r2SCAN run on cubic VBaO3 finished: formation energy per atom = -3.00 eV/atom
PBEsol run on scandium oxide Sc3O in R-3c finished: formation energy per atom = -1.54 eV/atom
PBEsol run on Ba2HfSe4 in I4/mmm finished: formation energy per atom = -1.76 eV/atom
PBEsol run on Sn2PbCdS4 in Cmmm finished: formation energy per atom = -0.50 eV/atom
LDA run on intermetallic CaRh3Sn2 in P6/mmm finished: formation energy per atom = -0.55 eV/atom
HSE06 run on intermetallic Pd4Cu3Sn2 in C2/m finished: formation energy per atom = -0.49 eV/atom
PET-OMat-S (machine-learned potential) run on intermetallic Ti2VSn in P42/mmc finished: formation energy per atom = -0.20 eV/atom
rSCAN run on TiPt2Al4 in R-3m (remark: doubtful: it includes the strain energy of another functional's geometry) finished: formation energy per atom = -0.94 eV/atom
PBEsol run on Cr2Ru in Fd-3m finished: formation energy per atom = 0.03 eV/atom
PET-MAD-S 1.6 (machine-learned potential) run on tin platinum sulfide SnPtS4 in P2/m (remark: doubtful: it includes the strain energy of another functional's geometry) finished: formation energy per atom = -0.50 eV/atom
r2SCAN run on Mg5BeS3Se3 in P3m1 finished: formation energy per atom = -1.44 eV/atom
r2SCAN run on calcium boride CaB6 in Pm-3m finished: formation energy per atom = -0.48 eV/atom [observed: formation enthalpy -28.6 kcal/mol (298 K)]
WC run on YLaSbAs in R3m (remark: doubtful: it includes the strain energy of another functional's geometry) finished: formation energy per atom = -1.38 eV/atom
RPA@PBEsol run on intermetallic MnFeCoNi in I-4m2 (remark: doubtful: it includes the strain energy of another functional's geometry) finished: formation energy per atom = 0.10 eV/atom
HSE06 run on intermetallic Au8Zn2Sn in C2/m finished: formation energy per atom = -0.12 eV/atom
LDA run on calcium palladium boride Ca2Pd6B in Fm-3m (remark: doubtful: it includes the strain energy of another functional's geometry) finished: formation energy per atom = -0.74 eV/atom
SCAN+rVV10 run on Y4CGa2 in I4/mmm (remark: doubtful: it includes the strain energy of another functional's geometry) finished: formation energy per atom = -0.58 eV/atom
r2SCAN run on lanthanum chromium boride LaCrB4 in Cmmm finished: formation energy per atom = -0.45 eV/atom
HSE06 run on intermetallic Ta4Fe3 in P6/mmm (remark: doubtful: it includes the strain energy of another functional's geometry) finished: formation energy per atom = 0.03 eV/atom
vdW-DF-C09 run on intermetallic WTaMoCo5 in Cm (remark: doubtful: it includes the strain energy of another functional's geometry) finished: formation energy per atom = -0.08 eV/atom
N12 run on Pb5CdSn2Se8 in Cm finished: formation energy per atom = -0.43 eV/atom
HSE06 run on beryllium manganese oxide BeMnO2 in I-42d (remark: not the ground state) finished: formation energy per atom = -2.31 eV/atom
r2SCAN run on HgZn2P6F6 in C2/m (remark: doubtful: it includes the strain energy of another functional's geometry) finished: formation energy per atom = -1.29 eV/atom
r2SCAN run on lead molybdenum fluoride PbMoF6 in R-3m finished: formation energy per atom = -2.64 eV/atom